When the (1 0 0) surface of tetragonal Ti2IrGe2 (space group P4/mnc, No. 128) (t_film = 9.6 Å) is calculated with r²SCAN+SOC (remark: doubtful: it includes the strain energy of another functional's geometry), the γ_surf is 1.55 J m⁻².
We ran DFT-HSE06 on the (1 0 1) surface of tetragonal Pt4AuCu (space group P4/mmm, No. 123) (t_film = 10.7 Å) (remark: doubtful: it includes the strain energy of another functional's geometry) and found that its γ_surf is 1.58 J m⁻².
When the (1 1 0) surface of tetragonal Zr3In2Al (space group P4/mmm, No. 123) (t_film = 4.4 Å) is calculated with DFT-HSE06 (remark: doubtful: it includes the strain energy of another functional's geometry), the γ_surf is 1.51 J m⁻².
When the (010) surface of Fe5PtPdNi3 (space group Amm2) (7.2 Å film) is calculated with DFT-PBEsol, the γ_surf is 2.59 J m⁻².
When the (1 0 1) surface of tetragonal IrPtSn4 (space group P4/mmm, No. 123) (t_film = 7.4 Å) is calculated with r²SCAN+rVV10, the γ_surf is 0.89 J m⁻².
We ran DFT-r2SCAN on the (010) surface of In4GaTe5 (space group Immm) (9.2 Å film) and found that its γ_surf is 0.22 J m⁻².
We ran PET-MAD-S 1.6 (machine-learned potential) on the (11-20) surface of trigonal Na2ThF6 (space group P-31m, No. 162) (t_film = 5.6 Å) and found that its γ_surf is 0.40 J m⁻².
We ran HISS on the (1 0 0) surface of monoclinic Nb2Ti3C5 (space group C2/m, No. 12) (t_film = 8.9 Å) (remark: doubtful: it includes the strain energy of another functional's geometry) and found that its γ_surf is 4.19 J m⁻².
We ran SevenNet-0 (machine-learned potential) on the (110) surface of ZrNbO4 (space group I41md) (7.2 Å film) and found that its γ_surf is 0.89 J m⁻².
We ran DFT-HSE06 on the (1 1 0) surface of tetragonal Sr5MgIn4 (space group P4/mmm, No. 123) (t_film = 8.6 Å) (remark: doubtful: it includes the strain energy of another functional's geometry) and found that its γ_surf is 0.57 J m⁻².
We ran SCAN+rVV10 on the (1 0 1) surface of alpha-cristobalite GeO2 (t_film = 12.3 Å) (remark: doubtful: it includes the strain energy of another functional's geometry) and found that its γ_surf is 0.71 J m⁻².
When the (1 1 0) surface of cubic LaAuSn (space group F-43m, No. 216) (t_film = 12.2 Å) is calculated with DFT-PBEsol, the γ_surf is 1.17 J m⁻².
When the (0 0 1) surface of orthorhombic CrIr2 (space group Cmcm, No. 63) (t_film = 10.6 Å) is calculated with HSE12 (remark: doubtful: it includes the strain energy of another functional's geometry), the γ_surf is 2.94 J m⁻².
When the (010) surface of Hg5SeTe4 (space group Cm) (6.8 Å film) is calculated with SevenNet-0+D3(BJ) (machine-learned potential), the γ_surf is 0.26 J m⁻².
We ran r²SCAN+SOC on the (11-20) surface of rhombohedral Y3Sc2 (space group R-3m, No. 166) (t_film = 6.8 Å) (remark: doubtful: it includes the strain energy of another functional's geometry) and found that its γ_surf is 1.17 J m⁻².
We ran SevenNet-0 (machine-learned potential) on the (0001) surface of rhombohedral V3Ru2Fe2 (space group R-3m, No. 166) (t_film = 5.9 Å) and found that its γ_surf is 2.66 J m⁻².